Calculated properties

[r2SCAN+U] NiCr2V3P6O24 [P1]: number of electrons in occupied 3p states per P atom = 1.0, VBM-referenced center of mass of the occupied P 3p partial DOS = -6.90 eV, number of electrons in occupied 2p states per O atom = 5.0, VBM-referenced center of mass of the occupied O 2p partial DOS = -4.74 eV
[DFT-r2SCAN] RaBe2N2 [I4/mcm]: energy separation ΔE to the next valence band = 0.02 eV
[DFT-r2SCAN] magnesium iridium aluminum silicide (Mg3IrAl3Si2) [P-62m]: bare Drude plasma energy = 5.27 eV, minimum principal-axis bare plasma energy ħω_p,min = 5.15 eV, lowest plasmon frequency = 16.59 eV, αs (opaque sample) = 45 %, visible light transmittance of a 10 nm film = 20 %, hyperbolic window width = 0.00 eV
[DFT-r2SCAN] magnesium rhodium antimonide (MgRhSb) [Pnma]: reflectivity at 450 nm = 41 %, reflectivity at 550 nm = 42 %, reflectivity at 633 nm = 40 %, reflectivity at 650 nm = 41 %
[DFT-r2SCAN] ordered In0.5Ga0.5Sn [P4/mmm]: L* (CIELAB colour) = 94, a* = 0.00, CIELAB b* = 0.00, colour coordinate C* (CIELAB) = 0.00
[DFT-r2SCAN] europium zinc germanide (EuZn2Ge2) [I4/mmm]: ρ = 7.28 g cm⁻³
[DFT-r2SCAN] Hf2AgAu3 intermetallic [P4mm]: DOS at the Fermi level (SOC included) = 0.30 per eV per atom
[DFT-r2SCAN] lithium lanthanum niobium oxide (LiLa2NbO6) [P21/c]: elastic tensor component C44 = 82.6 GPa, elastic tensor component C55 = 70.2 GPa, elastic tensor component C66 = 48.0 GPa, elastic tensor component C15 = 2.8 GPa, elastic tensor component C25 = -5.4 GPa, elastic tensor component C35 = -3.8 GPa
[r2SCAN+rVV10] ordered MgI1.5Br0.5 [C2/m]: in-plane electron effective mass = 0.41 m_0, electron DOS effective mass = 0.78 m_0, NC (300 K) = 1.7e+19 cm⁻³, ΔE to next CB = 0.42 eV, effective mass of a hole (m*h) = 0.93 m_0, in-plane hole effective mass m*h,∥ = 0.68 m_0
[DFT-r2SCAN] Y2NiIrZn [Imm2]: DOS at the Fermi level (SOC included) = 0.52 per eV per atom, cohesion energy calculated with SO coupling = 4.76 eV per atom
[r2SCAN+rVV10 shifted to the HSE06 gap] strontium gallium bromide (SrGa2Br4) [C2/m]: E_onset (direct absorption, α = 1/μm) = 3.31 eV, calculated energy difference ΔE (absorption onset minus band gap) = 0.22 eV, E_onset (direct absorption, α = 10/μm) = 3.39 eV, 589 nm absorption coefficient due to k-conserving transitions = 0.00 per μm, ideal solar conversion efficiency of a 0.5 micron thick PV cell without phonon-assisted absorption = 2.0 %
[DFT-r2SCAN] barium cadmium plutonium oxide (Ba2CdPuO6) [P21/c]: electron band mass = 38.00 m_0
[DFT-r2SCAN] ScTiRu2 intermetallic [Fm-3m]: Bader volume averaged over Sc sites = 9.4 Å³, Bader volume averaged over Ti sites = 9.8 Å³, Bader volume averaged over Ru sites = 20.9 Å³
[DFT-r2SCAN] calcium niobium oxide (Ca4Nb2O9) [P1]: Bader volume averaged over Ca sites = 11.7 Å³, Bader volume averaged over Nb sites = 9.1 Å³, Bader volume averaged over O sites = 14.2 Å³
[r2SCAN+rVV10] TlYSeS [P63mc]: number of electrons in occupied 3p states per S atom = 4.7, VBM-referenced center of mass of the occupied S 3p partial DOS = -2.71 eV
[DFT-r2SCAN] barium indium phosphide (Ba4In2P) [I4/mmm]: reflection dip wavelength λ_dip = 610 nm, minimum reflectance of the dip = 32 %
[DFT-r2SCAN] ordered Ba1.5Ca1.5Ag2 [Amm2]: reflectivity at 450 nm = 49 %, reflectivity at 550 nm = 58 %, reflectivity at 633 nm = 63 %, reflectivity at 650 nm = 64 %
[r2SCAN+rVV10] potassium sodium thallium bromide (K3NaTl4Br8) [R-3m]: E_f = -1.42 eV per atom
[DFT-r2SCAN] vanadium ruthenium boride (VRuB) [P-62m]: N_3d(EF) of V in states/(eV·V atom) = 0.96, N_4d(EF) of Ru in states/(eV·Ru atom) = 0.33, N_2p(EF) of B in states/(eV·B atom) = 0.057
[r2SCAN+U] GaCuLaSrO5 [Cc]: Vzz(Ga) = -9.62 ×10²¹ V/m², asymmetry parameter of the electric field gradient at Ga = 0.14, abs(CQ) for Ga = 39.8 MHz, position of the highest-frequency peak in the gallium NQR spectrum = 20.0 MHz
[DFT-r2SCAN] Al2Cu2Ni2VHf [P-4m2]: density of states at the Fermi energy = 0.29 per eV per atom
[DFT-r2SCAN] NiCu3Al6 [P3m1]: reflectivity at 450 nm = 57 %, reflectivity at 550 nm = 54 %, reflectivity at 633 nm = 53 %, reflectivity at 650 nm = 52 %
[r2SCAN+rVV10] AlGa2AsSe3 [Cm]: dE_g/dP = 114 meV/GPa, calculated change in band gap per unit volumetric strain = -5.30 eV, calculated slope of the minimum direct gap vs. ln(V/V0) = -5.09 eV, bulk modulus = 46.4 GPa
[r2SCAN+rVV10] lanthanum telluride (La3Te5) [P63/mcm]: L* (CIELAB colour) = 67, a* = -2, CIELAB b* = -5, colour coordinate C* (CIELAB) = 6
[DFT-r2SCAN] scandium palladium phosphide (Sc2Pd8P) [Immm]: Bader volume averaged over Sc sites = 9.9 Å³, Bader volume averaged over Pd sites = 17.6 Å³, Bader volume averaged over P sites = 12.4 Å³
[DFT-HSE06] C11H8IN3O [P-1]: calculated minimum vertical gap between the valence and conduction bands = 3.03 eV, calculated band gap in the presence of spin-orbit coupling = 2.98 eV, calculated direct band gap with SOC = 2.98 eV
[DFT-r2SCAN] lanthanum copper tin sulfide (LaCuSnS3) [Pnma]: atomic volume = 22.2 Å³/atom
[r2SCAN shifted to the HSE06 gap] sodium rhodium hydride (Na3RhH4) [Cmcm]: E_onset (direct absorption, α = 10/μm) = 1.66 eV, ideal solar conversion efficiency of a 0.5 micron thick PV cell without phonon-assisted absorption = 30.0 %
[DFT-r2SCAN] Y2Ni5Pt5 intermetallic [Pmmm]: magnetic moment per atom = 0.29 μ_B/atom
[DFT-r2SCAN] silver arsenide (Ag5As) [Cm]: mean imaginary part of the interband dielectric function from 800 to 2500 nm = 39
[DFT-HSE06] C13H8Cl2O [C2/c]: calculated energy band gap = 3.74 eV
[DFT-r2SCAN] La2Pd5Au5 intermetallic [Pmmm]: density of states at the Fermi energy = 0.30 per eV per atom